Relaxed structures from a DFT study of a free-standing (110) film of 4 cation layers cut from rutile (P42/mnm) GeO2; 2×1 cell, with 4 HF taken up on each face per 36 Å² cell

They can include metastable forms, forms that only their symmetry keeps from distorting, and reference structures, such as a clean host or a free molecule. Many lattices were held, and may come from another functional. Learned potentials proposed many of the starting structures, and made any amorphous part.

A film (8 F, 16 Ge, 8 H and 32 O atoms), relaxed in r2SCAN+rVV10:
64
Lattice="5.7493 0 0 0 6.2284 0 0 0 29.5" pbc="T T F"
F 1.948 1.74 6.986
F 4.823 1.74 6.986
H 2.243 0.904 7.363
H 5.118 0.904 7.363
H 2.771 2.651 8.039
H 5.646 2.651 8.039
F 0.017 6.115 8.253
F 2.891 6.115 8.253
O 2.872 3.177 8.877
O 5.747 3.177 8.877
O 1.441 1.198 10.031
O 4.316 1.198 10.031
Ge 1.44 3.096 10.106
Ge 4.314 3.096 10.106
O 1.437 4.988 10.138
O 4.312 4.988 10.138
Ge 0.002 6.193 10.059
Ge 2.877 6.193 10.059
O 0.004 3.079 11.301
O 2.879 3.079 11.301
O 0.003 0.018 11.978
O 2.878 0.018 11.978
Ge 1.441 0.001 13.185
Ge 4.315 0.001 13.185
O 1.441 1.905 13.211
O 4.316 1.905 13.211
Ge 0.004 3.111 13.212
Ge 2.879 3.111 13.212
O 1.441 4.323 13.191
O 4.316 4.323 13.191
O 0.004 6.227 14.4
O 2.878 6.227 14.4
O 0.004 3.114 15.112
O 2.879 3.114 15.112
O 1.441 1.21 16.32
O 4.316 1.21 16.32
Ge 1.442 3.117 16.327
Ge 4.316 3.117 16.327
O 1.441 5.021 16.302
O 4.316 5.021 16.302
Ge 0.004 6.227 16.3
Ge 2.879 6.227 16.3
O 0.005 3.133 17.535
O 2.88 3.133 17.535
O 0.004 6.196 18.211
O 2.879 6.196 18.211
O 1.446 1.875 19.375
O 4.321 1.875 19.375
Ge 1.443 6.212 19.405
Ge 4.317 6.212 19.405
Ge 0.007 3.08 19.453
Ge 2.881 3.08 19.453
O 1.442 4.314 19.48
O 4.317 4.314 19.48
O 0.01 0.065 20.635
O 2.885 0.065 20.635
F 2.869 3.005 21.259
F 5.744 3.005 21.259
H 0.113 5.767 21.471
H 2.987 5.767 21.471
H 0.665 4.021 22.142
H 3.54 4.021 22.142
F 0.966 4.857 22.513
F 3.84 4.857 22.514

A film (8 F, 16 Ge, 8 H and 32 O atoms), relaxed in r2SCAN+rVV10:
64
Lattice="5.7493 0 0 0 6.2284 0 0 0 30" pbc="T T F"
F 5.675 1.549 6.983
H 1.472 1.939 7.12
O 2.448 1.945 7.324
H 5.609 0.893 7.694
H 2.646 1.043 7.708
H 2.645 2.566 8.177
F 2.898 6.136 8.739
F 0.004 6.142 8.754
F 0.005 3.121 9.362
O 2.864 3.146 9.421
O 1.433 1.213 10.538
O 4.321 1.214 10.542
Ge 2.877 6.208 10.541
Ge 1.484 3.115 10.634
Ge 4.267 3.112 10.61
O 1.427 5.004 10.617
O 4.325 5 10.616
Ge 0.001 6.219 10.57
O 5.748 3.092 11.771
O 2.88 3.096 11.861
O 0.001 0.021 12.484
O 2.877 0.017 12.472
Ge 1.439 0.007 13.687
Ge 4.314 0.007 13.688
O 1.434 1.911 13.716
O 4.318 1.91 13.719
Ge 0.001 3.117 13.711
Ge 2.877 3.118 13.738
O 1.434 4.33 13.703
O 4.319 4.33 13.706
O 0.002 0.007 14.905
O 2.876 0.007 14.901
O 0.002 3.119 15.619
O 2.876 3.119 15.622
Ge 0.001 0.005 16.8
Ge 2.875 0.005 16.803
O 1.439 1.217 16.826
O 4.312 1.217 16.825
Ge 1.437 3.123 16.834
Ge 4.316 3.123 16.834
O 1.439 5.027 16.805
O 4.312 5.027 16.804
O 0.002 3.141 18.042
O 2.877 3.14 18.039
O 0.001 6.201 18.714
O 2.876 6.201 18.715
O 1.443 1.881 19.879
O 4.317 1.881 19.879
Ge 1.439 6.218 19.909
Ge 4.314 6.218 19.909
Ge 0.003 3.086 19.958
Ge 2.878 3.086 19.957
O 1.438 4.319 19.985
O 4.313 4.319 19.985
O 0.007 0.071 21.139
O 2.881 0.071 21.139
F 2.865 3.008 21.763
F 5.74 3.008 21.765
H 0.109 5.771 21.974
H 2.983 5.771 21.974
H 0.66 4.024 22.647
H 3.535 4.023 22.645
F 0.962 4.86 23.017
F 3.837 4.859 23.017

A film (8 F, 16 Ge, 8 H and 32 O atoms), relaxed in r2SCAN+rVV10:
64
Lattice="5.7493 0 0 0 6.2284 0 0 0 30" pbc="T T F"
F 5.682 4.722 6.976
H 4.145 4.326 7.104
O 3.171 4.305 7.323
H 2.974 5.207 7.706
H 0.019 5.371 7.692
H 3.008 3.686 8.188
F 2.8 0.128 8.747
F 5.697 0.119 8.759
O 2.83 3.102 9.429
F 5.693 3.129 9.369
Ge 2.82 0.045 10.547
O 1.376 5.039 10.541
O 4.265 5.04 10.535
Ge 5.696 0.033 10.573
O 4.271 1.249 10.629
O 1.371 1.253 10.63
Ge 1.429 3.142 10.621
Ge 4.214 3.138 10.638
O 5.697 3.165 11.778
O 2.818 3.161 11.868
O 2.82 6.219 12.478
O 5.695 6.214 12.489
Ge 1.383 0.004 13.693
Ge 4.258 0.004 13.693
O 1.378 1.91 13.7
O 4.263 1.911 13.697
Ge 2.82 3.12 13.746
Ge 5.695 3.121 13.718
O 1.378 4.33 13.738
O 4.262 4.33 13.736
O 2.82 0.019 14.907
O 5.694 0.019 14.912
O 2.819 3.095 15.63
O 5.693 3.096 15.626
O 1.382 1.204 16.843
O 4.255 1.204 16.843
Ge 1.379 3.11 16.842
Ge 4.258 3.11 16.842
O 1.382 5.014 16.8
O 4.255 5.014 16.8
Ge 2.819 6.222 16.81
Ge 5.694 6.222 16.808
O 2.819 3.131 18.047
O 5.694 3.131 18.05
O 2.819 6.171 18.721
O 5.693 6.171 18.72
O 1.385 1.855 19.879
O 4.26 1.855 19.879
Ge 1.383 6.19 19.915
Ge 4.257 6.19 19.915
Ge 2.82 3.059 19.964
Ge 5.695 3.059 19.967
O 1.381 4.293 20
O 4.256 4.293 19.999
O 2.824 0.047 21.144
O 5.699 0.047 21.144
F 2.806 2.972 21.77
F 5.681 2.972 21.772
H 0.051 5.746 21.979
H 2.926 5.746 21.979
H 0.583 3.995 22.653
H 3.459 3.993 22.651
F 0.884 4.831 23.024
F 3.759 4.829 23.024

A film (8 F, 16 Ge, 8 H and 32 O atoms), relaxed in r2SCAN+rVV10:
64
Lattice="5.7493 0 0 0 6.2284 0 0 0 30.6" pbc="T T F"
F 0.023 1.557 7.013
H 1.566 1.956 7.145
O 2.54 1.969 7.357
H 5.696 0.907 7.727
H 2.738 1.066 7.734
H 2.719 2.584 8.224
F 2.946 6.147 8.777
F 0.05 6.156 8.793
F 0.053 3.131 9.406
O 2.914 3.157 9.464
Ge 0.049 0.001 10.608
O 1.481 1.223 10.577
O 4.369 1.224 10.582
Ge 2.925 6.218 10.577
Ge 1.531 3.124 10.676
Ge 4.315 3.121 10.656
O 1.475 5.014 10.655
O 4.374 5.01 10.656
O 0.048 3.102 11.814
O 2.928 3.107 11.904
O 0.051 0.033 12.523
O 2.926 0.029 12.509
Ge 1.491 0.018 13.725
Ge 4.361 0.018 13.725
O 1.482 4.341 13.744
O 4.369 4.342 13.746
O 1.483 1.922 13.76
O 4.368 1.922 13.762
Ge 0.05 3.128 13.755
Ge 2.926 3.13 13.785
O 0.051 0.017 14.941
O 2.926 0.017 14.939
O 0.051 3.131 15.666
O 2.926 3.131 15.665
Ge 0.052 0.016 16.821
O 1.494 5.036 16.843
O 4.358 5.036 16.847
Ge 2.925 0.015 16.851
O 1.494 1.228 16.859
O 4.357 1.227 16.862
Ge 1.486 3.132 16.881
Ge 4.365 3.132 16.882
O 0.052 3.143 18.097
O 2.925 3.147 18.083
O 0.055 6.221 18.701
O 2.923 6.217 18.792
Ge 4.408 0.01 19.927
Ge 1.442 0.007 19.952
O 1.5 1.896 19.952
O 4.351 1.9 19.95
Ge 0.052 3.104 20.028
Ge 2.925 3.115 19.998
O 1.496 4.338 20.024
O 4.357 4.337 20.027
O 0.039 0.042 21.141
F 2.929 0.017 21.2
F 0.072 3.034 21.829
F 2.928 3.043 21.813
H 5.575 5.697 22.382
H 2.791 4.026 22.876
H 5.579 4.176 22.864
O 5.382 5.08 23.242
H 4.406 5.074 23.449
F 2.859 4.68 23.587

A film (8 F, 16 Ge, 8 H and 32 O atoms), relaxed in r2SCAN+rVV10:
64
Lattice="5.7493 0 0 0 6.2284 0 0 0 30.6" pbc="T T F"
F 2.941 4.689 7.021
H 1.393 4.299 7.16
O 0.418 4.293 7.368
H 3.01 5.346 7.73
H 0.222 5.195 7.753
H 0.226 3.672 8.223
F 2.872 0.099 8.792
F 5.728 0.106 8.782
F 2.871 3.114 9.406
O 0.012 3.089 9.464
Ge 2.875 0.017 10.606
Ge 5.748 0.029 10.584
O 1.444 5.024 10.575
O 4.304 5.023 10.579
O 1.45 1.233 10.661
O 4.299 1.237 10.66
Ge 1.392 3.121 10.678
Ge 4.358 3.125 10.653
O 2.877 3.148 11.814
O 5.745 3.144 11.905
O 2.875 6.209 12.524
O 5.748 6.214 12.512
Ge 1.435 0 13.726
Ge 4.313 0 13.728
O 1.443 1.905 13.737
O 4.305 1.905 13.741
Ge 2.875 3.116 13.755
Ge 5.748 3.115 13.784
O 1.442 4.324 13.766
O 4.306 4.325 13.77
O 0 0.011 14.941
O 2.874 0.011 14.943
O 0.001 3.099 15.665
O 2.874 3.1 15.667
O 1.432 5.014 16.84
O 4.318 5.014 16.837
Ge 2.875 6.223 16.824
O 1.432 1.205 16.871
O 4.318 1.205 16.867
Ge 1.44 3.111 16.882
Ge 4.31 3.111 16.881
Ge 0 6.223 16.852
O 0 3.129 18.083
O 2.875 3.125 18.097
O 2.878 6.19 18.703
O 5.747 6.187 18.793
O 1.425 1.874 19.946
O 4.323 1.869 19.947
Ge 1.482 6.214 19.93
Ge 0 3.089 19.997
Ge 2.875 3.078 20.028
O 1.431 4.311 20.033
O 4.32 4.312 20.03
Ge 4.265 6.209 19.953
O 2.863 0.018 21.143
F 0.003 6.222 21.201
F 0.002 3.004 21.812
F 2.896 3.001 21.829
H 2.647 5.665 22.383
H 5.613 3.987 22.871
H 2.652 4.143 22.861
O 2.452 5.046 23.24
H 1.476 5.038 23.444
F 5.679 4.645 23.579

A film (8 F, 16 Ge, 8 H and 32 O atoms), relaxed in r2SCAN+rVV10:
64
Lattice="5.7493 0 0 0 6.2284 0 0 0 30.6" pbc="T T F"
F 2.9 1.554 7.012
H 4.449 1.951 7.157
O 5.425 1.955 7.361
H 2.838 0.898 7.722
H 5.624 1.051 7.739
H 5.628 2.572 8.217
F 0.142 6.143 8.772
F 2.998 6.147 8.787
F 2.998 3.123 9.399
O 0.107 3.148 9.458
O 1.566 1.216 10.577
O 4.426 1.215 10.574
Ge 1.512 3.113 10.648
O 1.57 5.002 10.648
Ge 0.122 6.211 10.573
Ge 2.995 6.221 10.602
Ge 4.477 3.117 10.673
O 4.421 5.006 10.65
O 2.992 3.095 11.81
O 0.125 3.099 11.898
O 0.122 0.02 12.507
O 2.995 0.024 12.516
Ge 1.561 0.009 13.721
Ge 4.431 0.009 13.72
O 1.564 4.333 13.743
O 4.429 4.332 13.739
O 1.563 1.913 13.758
O 4.43 1.913 13.754
Ge 0.123 3.121 13.777
Ge 2.996 3.12 13.754
O 0.121 0.008 14.933
O 2.997 0.007 14.939
O 0.121 3.123 15.665
O 2.997 3.123 15.657
Ge 0.123 0.008 16.822
Ge 2.996 0.006 16.842
O 1.563 5.028 16.84
O 4.43 5.028 16.844
O 1.564 1.219 16.854
O 4.429 1.219 16.857
Ge 1.561 3.124 16.876
Ge 4.43 3.124 16.877
O 0.122 3.135 18.09
O 2.995 3.139 18.082
O 0.125 6.218 18.699
O 2.993 6.213 18.787
Ge 1.512 0.004 19.948
Ge 4.476 0.008 19.925
O 1.571 1.892 19.949
O 4.42 1.896 19.948
Ge 0.122 3.1 20.021
Ge 2.995 3.112 20
O 1.566 4.335 20.019
O 4.426 4.334 20.023
O 0.108 0.038 21.138
F 2.998 0.013 21.197
F 0.141 3.032 21.822
F 2.997 3.04 21.814
H 5.639 5.692 22.378
H 2.851 4.023 22.878
H 5.637 4.17 22.856
O 5.442 5.074 23.236
H 4.467 5.071 23.444
F 2.918 4.678 23.588
